Calculated properties

formula	system	theory	remark	thermochemical onset at 0 K [eV]
the gas-phase dissociative ionization e⁻ + ScCl2(OtBu) → ScCl(OtBu) + Cl⁺ + 2 e⁻	-	PBE0-D3(BJ)//ωB97X-D3(BJ)	not checked against measurements	18.18
the gas-phase dissociative electron attachment e⁻ + Mg(OH)(hfac) → Mg(OH) + hfac⁻	hfac: hexafluoroacetylacetonato	PBE0-D3(BJ)//ωB97X-D3(BJ)	not checked against measurements	1.24
gas-phase ion-pair formation e⁻ + GeMe3(NiPr2) → GeMe3⁻ + NiPr2⁺ (rearranged) + e⁻	-	PBE0-D3(BJ)//ωB97X-D3(BJ)	not checked against measurements	6.50
gas-phase ion-pair formation e⁻ + GaCpCl2 → GaCl2⁻ + Cp⁺ + e⁻	-	CCSD(T)//ωB97X-D3(BJ)	not checked against measurements	8.02
gas-phase dissociative ionization e⁻ + WO2(OtBu)2 → WO(OtBu)2⁺ + O + 2 e⁻	-	PBE0-D3(BJ)//ωB97X-D3(BJ)	not checked against measurements	13.63
gas-phase dissociative electron attachment e⁻ + BMe2(CH2SiMe3) → BMe(CH2SiMe3)⁻ + CH3	-	PBE0-D3(BJ)//ωB97X-D3(BJ)	not checked against measurements	4.32
the gas-phase ion-pair formation e⁻ + TeH(OtBu) → Te(OtBu)⁺ + H⁻ + e⁻	-	r²SCAN-D4//ωB97X-D3(BJ)	not checked against measurements	9.65
the gas-phase dissociative ionization e⁻ + Pt(CO)2(PMe3) → Pt(CO)2⁺ + PMe3 + 2 e⁻	-	r²SCAN-D4//ωB97X-D3(BJ)	not checked against measurements	10.89
the gas-phase ion-pair formation e⁻ + MgH(NMe2) → MgH⁻ + NMe2⁺ (rearranged) + e⁻	-	PBE0-D3(BJ)//ωB97X-D3(BJ)	not checked against measurements	7.80
gas-phase ion-pair formation e⁻ + VCl3(NEt2) → VCl2(NEt2)⁺ + Cl⁻ + e⁻	-	B2GP-PLYP-D3(BJ)//ωB97X-D3(BJ)	not checked against measurements; spin-contaminated; an electronic state is unsure	7.73
gas-phase dissociative ionization e⁻ + ScPhCl2 → ScPhCl + Cl⁺ + 2 e⁻	-	PBE0-D3(BJ)//ωB97X-D3(BJ)	not checked against measurements	18.19
the gas-phase ion-pair formation e⁻ + Hf(NMe2)3(SMe) → Hf(NMe2)3⁺ + SMe⁻ + e⁻	-	ωB97M-V//ωB97X-D3(BJ)	not checked against measurements	7.58
gas-phase ion-pair formation e⁻ + SbH(iPr)2 → SbH(iPr)⁻ + iPr⁺ + e⁻	-	ωB97M-V//ωB97X-D3(BJ)	not checked against measurements	8.23
gas-phase dissociative ionization e⁻ + Te(NEt2)(OH) → Te(OH) + NEt2⁺ (rearranged) + 2 e⁻	-	PBE0-D3(BJ)//ωB97X-D3(BJ)	not checked against measurements	7.06
gas-phase dissociative ionization e⁻ + MoCl(NCMe)2 → Mo(NCMe)2⁺ (rearranged) + Cl + 2 e⁻	NCMe: acetonitrile	CCSD(T)//ωB97X-D3(BJ)	not checked against measurements; a large triples correction	9.98
the gas-phase dissociative ionization e⁻ + WCp(CO) → W(CO) + Cp⁺ + 2 e⁻	-	CCSD(T)//ωB97X-D3(BJ)	not checked against measurements; a ground state's spin is unsure	13.02
gas-phase dissociative ionization e⁻ + Sn(OH)(Me-amd) → Sn(Me-amd)⁺ + OH + 2 e⁻	Me-amd: N,N'-dimethylacetamidinato	CCSD(T)//ωB97X-D3(BJ)	not checked against measurements	9.62
the gas-phase ion-pair formation e⁻ + Hf(OMe)4(py) → Hf(OMe)3(py)⁺ + OCH3⁻ + e⁻	py: pyridine	PBE0-D3(BJ)//ωB97X-D3(BJ)	not checked against measurements	7.26
gas-phase dissociative ionization e⁻ + Sc(allyl)3 → Sc(allyl)2 + allyl⁺ + 2 e⁻	-	ωB97M-V//ωB97X-D3(BJ)	not checked against measurements	10.99
gas-phase dissociative ionization e⁻ + SnMe3(iPr) → SnMe2(iPr) + CH3⁺ + 2 e⁻	-	CCSD(T)//ωB97X-D3(BJ)	not checked against measurements	12.80
gas-phase dissociative electron attachment e⁻ + CoCp(CO)(py) → Co(CO)(py) + Cp⁻	py: pyridine	B2GP-PLYP-D3(BJ)//ωB97X-D3(BJ)	not checked against measurements; a ground state's spin is unsure; spin-contaminated; an electronic state is unsure	0.93
the gas-phase ion-pair formation e⁻ + YCl2(NiPr2) → YCl(NiPr2)⁺ (rearranged) + Cl⁻ + e⁻	-	B2GP-PLYP-D3(BJ)//ωB97X-D3(BJ)	not checked against measurements	7.27
gas-phase dissociative ionization e⁻ + NbPhCl4 → NbCl4 + Ph⁺ + 2 e⁻	-	ωB97M-V//ωB97X-D3(BJ)	not checked against measurements	10.08
gas-phase ion-pair formation e⁻ + PtMe3(NH2) → PtMe2(NH2)⁺ + CH3⁻ + e⁻	-	PBE0-D3(BJ)//ωB97X-D3(BJ)	not checked against measurements	9.28